Simulation summary

[rigid-ion Morse (force field)] anatase-type ZrO2 [I41/amd], -0.75% uniaxial strain along [001]: strain energy = 0.454 meV atom⁻¹, applied uniaxial stress (σ > 0 for tension) = -1.362 GPa
[PET-MAD-S 1.6 (machine-learned potential)] monoclinic Sc3InO6 [Cm, monoclinic], (010)-plane biaxial strain: +2.4%: strain energy = 13.45 meV atom⁻¹, mean in-plane stress (negative in compression) = 7.074 GPa
[PBE+D3(BJ)] alpha-AlLiO2 [R-3m, rhombohedral], (0001)-plane biaxial strain: +2%: strain energy = 9.453 meV atom⁻¹, mean in-plane stress (negative in compression) = 9.162 GPa
[rev-vdW-DF2] orthorhombic HfGeTe4 [Cmc2_1, orthorhombic], (010)-plane biaxial strain: +1.5%: strain energy = 3.160 meV atom⁻¹, mean in-plane stress (negative in compression) = 1.119 GPa
[DFT-PBEsol] Cs2LiVO4 [Cmc21], -1% biaxial strain in the (001) plane: strain energy = 1.049 meV atom⁻¹, mean in-plane stress (negative in compression) = -0.733 GPa
[SevenNet-0 (machine-learned potential)] tetragonal NdSb [I4/mmm, tetragonal], +1.5% [100]/[001] shear strain: strain energy = 0.272 meV atom⁻¹, shearing stress = 0.176 GPa
[PET-OMAD-S (machine-learned potential)] monoclinic InSc2YN4 [P2/m, monoclinic], +3.6% (001) biaxial strain, out-of-plane dimension fixed: strain energy = 40.56 meV atom⁻¹, mean in-plane stress (negative in compression) = 13.69 GPa
[DFT (LDA)] monoclinic PdIrGeSi [Pm, monoclinic], +2.4% (100) biaxial strain, out-of-plane dimension fixed (remark: doubtful): strain energy = 20.30 meV atom⁻¹
[DFT-PBEsol] rutile SnO2 [P42/mnm], +3.6% biaxial strain in the (001) plane, other dimensions held: strain energy = 32.22 meV atom⁻¹, mean in-plane stress (negative in compression) = 11.02 GPa
[bond-order (force field)] ZnTe, (110)-plane biaxial strain: -2%: strain energy = 6.283 meV atom⁻¹, mean in-plane stress (negative in compression) = -1.812 GPa
[DFT-r2SCAN] cubic PdRb2I6 [Fm-3m, cubic], uniaxial strain ∥ [111]: +3%: strain energy = 1.968 meV atom⁻¹, applied uniaxial stress (σ > 0 for tension) = 0.504 GPa
[Stillinger-Weber (force field)] orthorhombic Hg3Cd2Se2Te3 [Imm2, orthorhombic], (001)-plane biaxial strain: -1.5%: strain energy = 2.662 meV atom⁻¹, mean in-plane stress (negative in compression) = -0.898 GPa
[PET-OMat-S (machine-learned potential)] Pb3Ge3WO12 [R3], -2% biaxial strain in the (0001) plane: strain energy = 2.015 meV atom⁻¹, mean in-plane stress (negative in compression) = -0.858 GPa
[PET-OMat-S (machine-learned potential)] tetragonal Cr2MgO4 [I4_1/amd, tetragonal], (001)-plane biaxial strain: +1% (remark: doubtful): strain energy = 1.674 meV atom⁻¹, mean in-plane stress (negative in compression) = 2.379 GPa
[DFT-PBE] TaNb2N3 [Cm], +1.5% biaxial strain in the (001) plane: strain energy = 9.653 meV atom⁻¹, mean in-plane stress (negative in compression) = 9.437 GPa
[PET-OMAD-S (machine-learned potential)] orthorhombic TaTiSiGe [Pmmm, orthorhombic], uniaxial strain ∥ [100]: +2%: strain energy = 1.431 meV atom⁻¹, applied uniaxial stress (σ > 0 for tension) = 1.046 GPa
[GFN1-xTB (tight binding)] monoclinic Ga4SbP3As2 [Cm, monoclinic], (001)-plane biaxial strain: -1%: strain energy = 1.039 meV atom⁻¹, mean in-plane stress (negative in compression) = -0.715 GPa
[PET-OMAD-S (machine-learned potential)] rock-salt PbS, uniaxial strain ∥ [110]: +1%: strain energy = 0.358 meV atom⁻¹, applied uniaxial stress (σ > 0 for tension) = 0.438 GPa
[PET-MAD-S 1.6 (machine-learned potential)] rhombohedral OsLiO3 [R-3c, rhombohedral], (10-10)-plane biaxial strain: +3%: strain energy = 14.16 meV atom⁻¹, mean in-plane stress (negative in compression) = 7.739 GPa
[DFT-PBE] β-cristobalite SiO2 [Fd-3m, cubic], uniaxial strain ∥ [111]: +2.4%: strain energy = 6.086 meV atom⁻¹, applied uniaxial stress (σ > 0 for tension) = 4.909 GPa
[r²SCAN+D3(BJ)] trigonal H2CdO2 [P-3m1, trigonal], +1% (0001) biaxial strain, out-of-plane dimension fixed: strain energy = 0.727 meV atom⁻¹, mean in-plane stress (negative in compression) = 1.750 GPa
[DFT-PBEsol] rhombohedral InZnScO4 [R3m, rhombohedral], (0001)-plane biaxial strain: +0.5%: strain energy = 0.549 meV atom⁻¹, mean in-plane stress (negative in compression) = 1.584 GPa
[rigid-ion Morse (force field)] Ti2SiO6 [C2], -2% uniaxial strain along [001]: strain energy = 0.733 meV atom⁻¹, applied uniaxial stress (σ > 0 for tension) = -0.687 GPa
[rigid-ion Morse (force field)] MgZn3O4 [P3m1], -2.25% biaxial strain in the (10-10) plane: strain energy = 5.176 meV atom⁻¹, mean in-plane stress (negative in compression) = -3.062 GPa